| Formula | Symmetry | Case | Functional | Remark | Result |
|---|---|---|---|---|---|
| orthorhombic CuGeNO | #26 | - | SOGGA | - | theoretical band gap 0.9 eV |
| HgP2 | P43212 | (001) surface, 19.6 Å film | HISS | - | ionization potential (IP) 5.3 eV |
| GeTe2 | I-42d | (110) surface, 20.5 Å film | DFT-LDA | - | vacuum work function 5.0 eV |
| rhombohedral AcNaPo2 | #166 | (11-20) surface, 12.0 Å film | HSEsol | - | electron affinity 2.9 eV |
| orthorhombic CsGaHg2Te4 | #23 | (001) surface, 14.1 Å film | HSE06 hybrid DFT | - | specific surface energy 0.1 J/m^2 |
| SrCaU2O8 | P2/m | N substituting for O (site 2 of 4), 1 in 16 | r2SCAN meta-GGA | - | total magnetic moment per cell 1 μB; largest on-site spin moment 0.551 μB |
| hexagonal Al3CoSn2Y3 | #189 | (10-10) surface, 6.2 Å film | HSE06 hybrid DFT | - | theoretical band gap 0.0 eV |
| tetragonal AlCo2Ge | #123 | Al(Co) (q = 0) defect, 32-atom cell | r2SCAN meta-GGA | - | average outward displacement of the defect's nearest neighbors 0.039 Å; maximum change in position of a host atom 0.102 Å |
| tetragonal AuCu3Li16 | #87 | - | HSEsol+SOC | - | density of states within about 0.4 eV of the Fermi energy 0.324 states/eV per atom |
| PtAgCu8Al2 | P1 | In substituting for Ag, 1 in 4 | HSE06 hybrid DFT | - | density of states within about 0.4 eV of the Fermi energy 0.240 states/eV per atom |
| orthorhombic Mo3V3W2 | #71 | (100) surface, 7.7 Å film | AM05 | doubtful: it includes the strain energy of another functional's geometry | specific surface energy 3.8 J/m^2 |
| Nb2Si3C5 | P3m1 | neutral C vacancy (site 2 of 5), 40-atom cell | DFT-LDA | - | density of states within about 0.4 eV of the Fermi energy 0.371 states/eV per atom |
| tetragonal BiGaSn2 | #122 | (110) surface, 9.1 Å film | mBEEF | - | density of states within about 0.2 eV of the Fermi energy 0.191 states/eV per atom |
| orthorhombic Ca2PbS6SrZn2 | #38 | - | WC | doubtful: it includes the strain energy of another functional's geometry | ΔEf -1.4 eV per atom |
| γ-CMo | #187 | Si(C) defect, 1 in 18 | PET-OMat-S (machine-learned potential) | - | energy of substitution 2.6 eV |
| orthorhombic BaO6PbSn2 | #25 | Ba(i) (q = 0) defect, 40-atom cell, from the pure elements | r2SCAN meta-GGA | doubtful | formation energy E_f 5.5 eV |
| monoclinic S10Sn4Zr | #12 | two-dimensional crystal, 2 layers | r²SCAN+D3(BJ) | - | average distance from each atom to its closest neighbor 2.564 Å; height difference Δz between the highest and lowest atoms 8.963 Å; mean interlayer distance 5.958 Å |
| HgZnTe2 | P3m1 | Cl substituting for Te (next to 4 Hg), 1 in 16 | DFT (PBEsol) | - | theoretical occupied-unoccupied gap 0.000 eV |
| orthorhombic ordered Cd0.75Mg0.125Zn0.125S0.75Se0.25 | #42 | - | PET-OMAD-S (machine-learned potential) | - | incompressibility 59 GPa |
| orthorhombic NaNi11Pt4 | #38 | close pair | r2SCAN meta-GGA | - | density of states within about 0.4 eV of the Fermi energy 1.010 states/eV per atom; spin polarization near the Fermi level -69.13 %; total magnetic moment per cell 20.75 μB; largest on-site spin moment 0.972 μB; pair interaction energy (negative = attractive) -0.348 eV |
| Na3SbCo2O6 | C2/m | (010) surface, 13.6 Å film | HISS | doubtful: it includes the strain energy of another functional's geometry | specific surface energy 0.8 J/m^2 |
| monoclinic NbO5V | #11 | (010) surface, 9.2 Å film | OFR2 | - | ionization potential (IP) 6.5 eV |
| MgCu2O3 | Pmmn | (010) surface, 9.3 Å film | LDA+U | - | density of states within about 0.2 eV of the Fermi energy 0.556 states/eV per atom |
| V2O5 | P-1 | As substituting for V (5-fold site), 1 in 8 | DFT (PBEsol) | doubtful: it includes the strain energy of another functional's geometry | energy of substitution 5.6 eV |
| orthorhombic MoO8VW2 | #35 | - | HSE06 hybrid DFT | - | density of states within about 0.4 eV of the Fermi energy 0.214 states/eV per atom |
| orthorhombic Mg4Sn3 | #71 | - | r²SCAN+SOC | - | density of states within about 0.2 eV of the Fermi energy 0.352 states/eV per atom |
| tetragonal CaMnRuSi2 | #119 | (100) surface, 4.0 Å film | r2SCAN meta-GGA | - | specific surface energy 1.6 J/m^2 |
| trigonal Bi2CeLi3 | #164 | (10-10) surface, 12.1 Å film | SCAN+rVV10 | - | largest on-site spin moment 1.042 μB |
| trigonal ordered In0.125Ga0.875Te0.375Se0.625 | #156 | P(Se) defect (site 3 of 5), 1 in 15 | r²SCAN+D3(BJ) | doubtful | total magnetic moment per cell 0.125 μB; largest on-site spin moment 0.037 μB |
| orthorhombic Au3Ba2Ga4Ge | #21 | Si(Ga) defect (site 2 of 3), 1 in 12 | HSE12s | - | density of states within about 0.4 eV of the Fermi energy 0.415 states/eV per atom |
| monoclinic AgNiO2 | #12 | (100) surface, 10.4 Å film | r²SCAN+rVV10 | - | ionization potential (IP) 5.4 eV |
| trigonal AsAuLa | #156 | As(Au) (q = 0) defect, 27-atom cell | r2SCAN meta-GGA | doubtful: a reported test of magnetic order or of stability may not show what is said of it | density of states within about 0.4 eV of the Fermi energy 0.375 states/eV per atom |